* ferroelectric LiTaO3 (R3c), Ga substituting for Ta, 12.5% Ga: hybrid DFT (HSE06) a-axis lattice constant 5.116 Å, unit-cell parameter c 13.88 Å, average distance from the dopant site to its 6 nearest neighbors 1.969 Å, volume change per atom -0.228 %
* LiRb2AsO4 (P2_1, monoclinic): DFT (r2SCAN) calculated largest energy gap near the Fermi level 4.583 eV, calculated HOMO-LUMO gap 4.583 eV
* Ga4AgBa2Ge3 (P-4m2, tetragonal): v2-sregTM DOS within ~0.4 eV of E_F 0.354 states/eV per atom
* MoV3 (Cmcm, orthorhombic), (110) surface, 4.9 Å film: rev-vdW-DF2 electron work function 3.90 eV
* W4ZnMg3N8 (C2/m, monoclinic): DFT (r2SCAN) density 10.49 g/cm3, ⟨d_NN⟩ 2.133 Å, a-axis lattice constant 21.84 Å, lattice constant b 2.913 Å, unit-cell parameter c 5.042 Å, angle between the a and c axes of the conventional cell 103.3 deg
* inverse perovskite PbBa3O (Pm-3m, cubic): N12 B_0 36 GPa
* AlGaBaSeS3 (Aem2, orthorhombic): DFT (r2SCAN) density 3.623 g/cm3, ⟨d_NN⟩ 2.431 Å, a-axis lattice constant 6.015 Å, lattice constant b 11.17 Å, unit-cell parameter c 11.16 Å, average distance between S and its 2 nearest neighbours 2.278 Å
* Ni2PdCo3 (P3m1, trigonal), (11-20) surface, 7.6 Å film: hybrid DFT (HSE06) maximum local spin moment 2.377 μB
* Mg2La (P63/mmc), Cd substituting for Mg (site 1 of 2), 1 in 24: DFT (r2SCAN) substitution energy E_sub -0.46 eV
* Sn2In3RhSr3 (P31m, trigonal), neutral tin vacancy (VSn), 27-atom cell, from the pure elements: r²SCAN+SOC (remark: doubtful: it includes the strain energy of another functional's geometry) defect formation enthalpy ΔH_f 0.98 eV
* Ga2InN2As (Imm2, orthorhombic), neutral arsenic vacancy (VAs), 30-atom cell, from the pure elements: DFT (LDA) (remark: doubtful: it includes the strain energy of another functional's geometry) defect formation enthalpy ΔH_f -0.95 eV
* D022 Al3V, scandium replacing aluminum (Sc_Al) (site 1 of 2), 1 in 27: DFT (r2SCAN) a-axis lattice constant 3.774 Å, unit-cell parameter c 8.243 Å, average distance from the dopant site to its 12 nearest neighbors 2.800 Å, volume change per atom 1.609 %
* Al3Ru4Ge3 (Cmmm, orthorhombic): r²SCAN-L (remark: doubtful: it includes the strain energy of another functional's geometry) heat of formation -0.35 eV/atom
* Zn2PdMg4 (R-3m, rhombohedral), (0001) surface, 21.6 Å film: DFT (r2SCAN) γ_surf 0.78 J/m2
* Sr4GeSeI2 (P2/m, monoclinic), neutral germanium vacancy (VGe), 32-atom cell, from the pure elements: hybrid DFT (HSE06) (remark: doubtful: it includes the strain energy of another functional's geometry) defect formation enthalpy ΔH_f 2.86 eV
* Tl5Cl3Br2 (C2/m), (010) surface, 6.6 Å film: DFT-PBEsol γ_surf 0.18 J/m2
* AlV2C MAX phase (P6_3/mmc, hexagonal), antimony replacing aluminum (Sb_Al), 1 in 8: OFR2 (remark: doubtful: it includes the strain energy of another functional's geometry) substitution energy E_sub 0.93 eV
* CuNi3Co6 (Amm2, orthorhombic): hybrid DFT (HSE06) calculated energy band gap 0.00 eV
* AgAu2Pd9 (P4/mmm, tetragonal): DFT-PBEsol DOS within ~0.4 eV of E_F 1.237 states/eV per atom
* ZnWO4 (P2/c), Sc substituting for Zn, 25% Sc: DFT (r2SCAN) cell spin magnetic moment 1 μB, maximum local spin moment 0.199 μB
* CuCoRu (P-3m1, trigonal), (10-10) surface, 8.9 Å film: HSE12 magnetization M 1.13 μB per atom
* Ir7Sc4Ge6 (Im-3m, cubic), silicon replacing germanium (SiGe), 1 in 12: DFT-PBEsol DOS within ~0.4 eV of E_F 0.406 states/eV per atom
* Co4FeZr (F-43m, cubic): hybrid DFT (HSE06) (remark: doubtful: the average over energy may be far from the value at the Fermi level itself, and can even change the other way) DOS within ~0.4 eV of E_F 0.403 states/eV per atom, spin polarization near E_F -10.34 %
* AlNb4C2 (Cmcm, orthorhombic), germanium replacing aluminum (GeAl), 1 in 4: HISS DOS within ~0.4 eV of E_F 0.304 states/eV per atom